Computed values

Compound, Symmetry, System, Functional, Remark, Result
"oxidation by H2O2 in the presence of F⁻ in water of the Si-C bond of Si(OH)2F-CH2SiH3, a molecular model of SiC or SiCO", -, "3 further explicit waters, etchant at 1 mol/L, its parts already together, multistep oxidation", ωB97M-V/SMD//B3LYP-D4, this method missed its lab check, "ΔG of the reactant complex vs. separated reactants (25 °C) 7.7 kJ mol⁻¹; G(TS1) − G(separated reactants) for Si–O bond formation with H transfer at 25 °C 47.5 kJ mol⁻¹; ΔG(INT) vs. separated reactants (adduct, 25 °C) 38.9 kJ mol⁻¹; ΔG of the product complex vs. separated reactants (25 °C) -297.3 kJ mol⁻¹"
NiAl, Pm-3m, "in tension along [210], other stresses relaxed", r2SCAN meta-GGA, past the first instability in r2SCAN, strain energy at 30% tensile strain 249.0 meV per atom; strain energy at 32.5% tensile strain 285.7 meV per atom; strain energy at 35% tensile strain 323.8 meV per atom; strain energy at 37.5% tensile strain 362.5 meV per atom; strain energy at 40% tensile strain 401.3 meV per atom; strain energy at 42.5% tensile strain 439.8 meV per atom
monoclinic HfO2, P2_1/c, "C(O)–Si(Hf) complex, charge -1, spin 1/2, on the O site with 4 Hf at a mean 2.20 Å, about C1 symmetry, nucleus: Hf with 6 O at 2.05 to 2.30 Å and 1 C at 2.51 Å, 2.51 Å from the atom with the most spin", r2SCAN on HSE06 geometries, this charge is never the stable one; the isotropic part lacks core polarization, A_iso(¹⁷⁷Hf) 16.8 MHz; ¹⁷⁷Hf anisotropic hyperfine parameter b (A∥ = a + 2b) 2.39 MHz
Co thermal ALD process Co2(CO)8/O2/NH3 on Co(0001), -, "doses: 10 Pa for 2 s then 100 Pa for 10 s then 100 Pa for 10 s, with 5 s purges", a mean-field microkinetic model on r2SCAN+rVV10//rev-vdW-DF2 (worse than guessing on published processes), "this model missed its lab check; the model has no sink for the precursor's carbon, so any that stays limits growth; unlimited, CVD-like growth from an endless supply of gas", net Co GPC at 100 °C 78 atoms/nm²
amorphous GaZnO_x (Ga/Zn = 2/1), -, "O atom (bonded to 1 Ga and 2 Zn at 1.82 to 1.91 Å) (the lower in coupling of 2 such), defect-free, quenched sample 4", LAK on r2SCAN geometries, such values missed their lab check; a learned potential made the glass, ¹⁷O quadrupolar coupling constant C_Q 4.29 MHz
Sb on Ta's site in amorphous Ta75Si25, -, mean over sites, RPBE on r2SCAN geometries, not checked against measurements; a learned potential made the glass, substitution energy with bulk Sb and bulk Ta as reference states 1.43 eV
cubic La2O3, -, "W(La), on the 24d site with 6 O neighbours at a mean 2.45 Å", r2SCAN meta-GGA, the spin is unsure, "local magnetic moment on the W atom in charge state 0, within its PAW sphere 0.68 μB; local magnetic moment on the W atom in charge state -1, within its PAW sphere 1.41 μB"
diamond (C), -, "Al(C)–Sn(C) complex, charge +1, atom: Sn with 6 C at 1.95 to 2.37 Å and 1 Al at 2.30 Å, part of the defect", r2SCAN ΔSCF, "such values missed their lab check, which had only other elements; one k-point can split like atoms by about 0.3 eV", Sn 3d binding energy minus that of tin substituting for carbon in charge state 0 1.10 eV; initial-state Sn 3d binding-energy shift with respect to the Sn_C defect with charge 0 1.05 eV; final-state contribution to the Sn 3d core-level shift relative to Sn on the C site in charge state 0 0.05 eV
GaF3(01-12) at its sixfold site, -, "reaction Ga* + 3 F* + HCOOH(g) → Ga vacancy + GaF2(HCOO)(g) + HF(g) at a top Ga atom (originally bonded to 6 F), 2.01 nm² cell", r2SCAN+rVV10, this method missed its lab check on which materials etch, ΔE_rxn per atom removed (overall reaction) 4.20 eV
MoN, Pnma, "Zn diffusing by the vacancy mechanism, on Mo's site, paired with a vacancy of Mo, axes b < c < a", RPBE on r2SCAN geometries, "the same calculation in r2SCAN missed its lab check; the perfect host can distort, which makes this less sure; a structure wasn't relaxed in its final electronic state", Q at fixed vacancy concentration 2.59 eV
first transition state in the aqueous cleavage of the Si-C bond of Si(OH)2F-CH2SiH3 (a cluster model of SiC or SiCO) by water (helped by ethylenediamine), -, "3 further explicit waters, etchant at 1 mol/L, associative path; at this point: Si-O forms and 2 H transfers", ωB97M-V/SMD//B3LYP-D4, -, Si-C Wiberg bond order (bond to the leaving group) 0.75; charge of the central Si in Knizia's intrinsic atomic orbital scheme 1.81 e; leaving-carbon IAO charge -1.12 e; bond order (Wiberg) of the nascent Si–O bond 0.32
interstitial hydrogen in amorphous indium tin oxide (In:Sn = 9:1), -, "153-atom sample no. 3, Fermi level at the conduction band minimum, against ½H2", r2SCAN meta-GGA, "a learned potential made the glass; the activation energy is too high, to judge by measurements on In-Ga-Zn oxides", "sum of the lowest formation energy and the long-range migration barrier, charge +1 -0.31 eV"
"OH-terminated α-cristobalite SiO2(101), 4.9 single SiOH/nm²", -, "reaction O-AlEt2* + O3 → O-AlEt(CH2CH2-OOOH)* (oxidant's insertion; following O-H* + AlEt3 → O-AlEt2* + C2H6; the grafted Al is bonded to one O and one OH of the surface), 1.63 nm² cell", r2SCAN+rVV10, -, new C-O bond length in the product 1.49 Å; new H-O bond length in the product 0.98 Å
a-Ga2O3, -, "O atom (bonded to 3 Ga; 2.96 Å from the defect) at an O vacancy (charge +2; the missing O was bonded to 3 Ga; nearest metals Ga at 1.7 Å, Ga at 2.0 Å, Ga at 2.8 Å, Ga at 3.3 Å and Ga at 3.3 Å)", r2SCAN meta-GGA, "not checked against measurements; a learned potential made the glass; includes a lasting rearrangement of the glass; without the cell's charged background, about 0.2 eV higher per unit of positive charge; with the core hole its sign may differ", "O 1s BE shift (initial state only) vs. mean O BE of the defect-free film -0.07 eV; ΔEB(O 1s, initial state) with respect to the same site in the defect-free cell 0.13 eV"
rhombohedral BaTiO3, R3m, "vanadium (V, which isn't a vacancy) on Ti's site, in the growth that favours it most, with chemical potentials relative to the elements of -0.26 eV for V and -2.14 eV for Ti", r2SCAN with HSE06 band edges, not checked against measurements, charge-state +1 formation energy (EF at the VB maximum) -2.17 eV; charge-state 0 formation energy (EF at the VB maximum) 0.35 eV; charge-state -1 formation energy (EF at the VB maximum) 3.14 eV; charge-state -2 formation energy (EF at the VB maximum) 6.24 eV; formation energy for EF in the middle of the band gap -0.19 eV
amorphous In-Ga-Zn oxide (In:Ga:Zn = 5:1:3), -, "In atom (bonded to 6 O; 3.14 Å from the defect) at interstitial H (charge +1; as a hydroxyl; nearest metals Ga at 2.5 Å, In at 2.6 Å, In at 2.6 Å, In at 2.9 Å and In at 3.1 Å)", HSE06 on r2SCAN geometries, "such values missed their lab check, which had only other elements; a learned potential made the glass", ¹¹⁵In NQCC (C_Q) -267 MHz
yttrium-doped InAs (F-43m) with a dopant concentration of 2.8×10²⁰ atoms/cm³ (1.56% of the indium replaced), -, "periodic array of neutral dopants, at the undoped r2SCAN+rVV10 lattice, no spin-orbit coupling", TASK on r2SCAN geometries, not checked against measurements, "doping-induced valence band edge shift (aligned at the host cores) -0.030 eV; spectral weight retained by the valence band edge 98 %; Y share of the VB edge 0.8 %; ΔE_CBM (doped minus undoped, host cores aligned) 0.047 eV; spectral weight retained by the conduction band edge 97 %; yttrium character of the conduction band edge 0.2 %"
gaseous InHBr, -, name: bromohydridoindium, binary-encounter-Bethe (BEB) theory on Hartree-Fock orbitals with an ωB97M-V threshold, this method missed its lab check, peak electron-impact total ionization cross section (TICS) 8.79 Å²
the aqueous reaction HF + H16GeOSi9 (SMILES O[Si]12[SiH2][SiH]3[SiH2][SiH]([SiH2][SiH]([SiH2]3)[GeH2]1)[SiH2]2) → H17FGeOSi9 (SMILES O[Si]1(F)[SiH2][SiH]2[SiH2][SiH]([GeH3])[SiH2][SiH]([SiH2]2)[SiH2]1), -, "undissociated molecules at 1 mol/L in pure water, no explicit solvent", ωB97M-V/SMD//B3LYP-D4, checked against only a few measurements; the continuum hydrates HF too weakly, reaction Gibbs energy ΔrG at 25 °C -75.9 kJ mol⁻¹; electronic energy of reaction -107.8 kJ mol⁻¹
H loss from CoH(PF3)4* to give Co(PF3)4* and H* on the Si-terminated (111) facet of CoSi2 already carrying 6.1 Si adatoms per nm², -, 1.49 nm² cell, r2SCAN+rVV10//rev-vdW-DF2, "the same calculation in rev-vdW-DF2 missed its lab check on clean surfaces' barriers; the surface itself rearranges; the barrier may be too low, as DFT didn't follow the whole path", "reverse barrier height, Eb,rev, from products at infinite separation on the surface 2.12 eV"
"1H-MoTe2 monolayer, free-standing, with one top-side Te point vacancy and one Sc atom", -, -, RPBE on r2SCAN+rVV10 geometries, the same calculation in r2SCAN+rVV10 missed its lab check, "−ΔE_ads at the most stable site, relative to the free atom 4.53 eV; transition-state energy relative to the isolated atom, for passage through the sheet -1.23 eV; energy of the lowest-energy site referenced to the adatom on the pristine sheet -3.34 eV; energy relative to an adatom on the pristine sheet at the transition state for passing through -0.05 eV"
a Ga vacancy near the interface of pseudomorphic Al0.25Ga0.75N on GaN(0001), -, "1.6 Å into the Al0.25Ga0.75N from interface 1, the Ga face, (0001), of GaN against Al0.25Ga0.75N, at a site bonded to 4 N, Fermi level at the VBM of GaN, against α-Ga", r2SCAN meta-GGA, one site in one model; not checked against measurements, formation energy (q = 0) 7.41 eV; formation energy (q = -1) 8.33 eV; formation energy (q = -2) 9.61 eV; formation energy (q = -3) 11.35 eV
4H-SiC, P6_3mc, "Mg(Si)–F(i) complex, 4H polytype, charge 0, spin 1/2, on the quasi-cubic site of Si, about Cs symmetry, nucleus: Mg with 1 F at 1.79 Å, 4 C at 2.02 to 2.29 Å and 3 Si at 2.56 to 2.64 Å, part of the defect, 2.19 Å from the atom with the most spin", PBEsol on HSE06 geometries, the isotropic part lacks core polarization, isotropic part of the ²⁵Mg hyperfine tensor 2.11 MHz; ²⁵Mg axial hyperfine parameter b (A∥ = a + 2b) -2.64 MHz
rhombohedral LaAlO3, -, "Co(Al), net spin 1 μB at charge +1 and 0 μB at charge 0", DD-r2SCAN, a lower electronic state was found; such values missed their lab check, "structural relaxation energy of the q = +1 state from the atomic positions of the q = 0 state 0.81 eV; Huang–Rhys factor S for relaxation in charge state +1 from the geometry of charge state 0 14; 1D effective phonon energy ħΩ, charge +1, +1/0 CCD 47 meV; structural relaxation energy of the q = 0 state from the atomic positions of the q = +1 state 0.84 eV; Huang–Rhys factor S for relaxation in charge state 0 from the geometry of charge state +1 15; 1D effective phonon energy ħΩ, charge 0, +1/0 CCD 48 meV"
F out-diffusion at the Rh(110) surface, -, "1.6 F atoms/nm², from its most stable site 2.15 to 4.3 Å deep to that up to 2.15 Å deep", r2SCAN+rVV10 + harmonic transition-state theory on rescaled rev-vdW-DF2 geometries and vibrations, not checked against measurements, log₁₀(k/s⁻¹) at 200 °C 12.6; log₁₀(k/s⁻¹) at 300 °C 12.7; log₁₀(k/s⁻¹) at 400 °C 12.8
HCl* + O* → OH* + Cl* on the mixed aluminum–rhodium-terminated (110) surface of RhAl, -, -, harmonic transition-state theory on RPBE//rev-vdW-DF2, "no saddle, as the path falls straight to the products", "log10 k_fwd (s⁻¹ per site, unit coverages) at 200 °C 13.0; log10 k_fwd (s⁻¹ per site, unit coverages) at 300 °C 12.9; log10 k_fwd (s⁻¹ per site, unit coverages) at 400 °C 12.7; log10 of the reverse rate constant in s⁻¹ at 300 °C, per site at unit coverages 7.6"
gaseous Rh(hfac)(CO)2, -, name: dicarbonyl(hexafluoroacetylacetonato)rhodium, G0W0@ωB97X-D3(BJ)//ωB97X-D3(BJ), not checked against measurements, "ionisation energy of occupied level 7, counted from the highest, degenerate levels grouped 12.7 eV; ionisation energy of occupied level 8, counted from the highest, degenerate levels grouped 14.4 eV; ionisation energy of occupied level 9, counted from the highest, degenerate levels grouped 14.9 eV; ionisation energy of occupied level 10, counted from the highest, degenerate levels grouped 15.0 eV; ionisation energy of occupied level 11, counted from the highest, degenerate levels grouped 15.5 eV; ionisation energy of occupied level 12, counted from the highest, degenerate levels grouped 15.6 eV"
HCOOH* → CHOH* + O* on Mo(110) precovered with 2.7 N(CH3)2/nm², -, 1.12 nm² cell, RPBE//rev-vdW-DF2, "the barrier may be too high, as the path starts above the reactants' lowest state; any barrier to entering the layer is left out", transition-state energy referenced to the vapor-phase reactant -0.24 eV
antipolar Pbca phase of Hf0.5Zr0.5O2 with Sc substituted on 12.5% of the cation sites and 3.12% of the O sites vacant for charge compensation, -, "clamped to the polar phase's (001) plane at -2% biaxial strain, in its own lowest orientation, one quasi-random Hf14Zr14Sc4O62 cell", r2SCAN+rVV10, not checked against measurements, "pseudocubic lattice parameter, shortest axis 4.943 Å; middle pseudocubic lattice parameter 5.111 Å; pseudocubic long-axis length 5.229 Å"
2H-MoTe2, -, Cd(Mo), DD-RSH-CAM, this charge state isn't settled, nearest-neighbor Cd-Te distance (charge state +2) 2.84 Å; Cd dopant offset from the lattice site at q = +2 0.42 Å; nearest-neighbor Cd-Te distance (charge state +1) 2.84 Å; Cd dopant offset from the lattice site at q = +1 0.44 Å; nearest-neighbor Cd-Te distance (charge state 0) 2.86 Å; Cd dopant offset from the lattice site at q = 0 0.32 Å
interstitial-type O defect near the boundary of non-crystalline Al2O3 on non-crystalline In3GaZn2O8, -, "1.5 Å into the amorphous Al2O3 from interface 2, bonded to 2 O at charge +2, bonded to 2 Al + 1 Ga at charge -2", TASK, one site in one model; the glass itself may hold the carrier; the defect moves or rebonds away from this site; its depth differs with its charge; the same calculation in HSE06 missed its lab check, (0/-2) charge transition level above the a-In3GaZn2O8 VBM 0.44 eV
amorphous GaZnO_x (Ga/Zn = 1/5), -, "Zn atom (bonded to 4 O; 3.76 Å from the defect) at an O vacancy (charge +2; the missing O was bonded to 1 Ga and 2 Zn; nearest metals Ga at 1.8 Å, Zn at 2.1 Å, Zn at 2.5 Å, Zn at 3.2 Å and Zn at 3.6 Å)", r2SCAN meta-GGA, such values missed their lab check; a learned potential made the glass, electric quadrupole interaction constant C_Q(⁶⁷Zn) 28.2 MHz; quadrupole asymmetry parameter η 0.40